Simulation summary

| Formula | Space group | System | Method | Sr surface-atom displacement along the outward normal, referenced to the slab center [Å] | V surface-atom displacement along the outward normal, referenced to the slab center [Å] |
|---|---|---|---|---|---|
| SrV2O6 | Pnma | (010) surface, ending in SrV2O6 over SrV2O6 | DFT (r2SCAN) | -0.05 | -0.08 |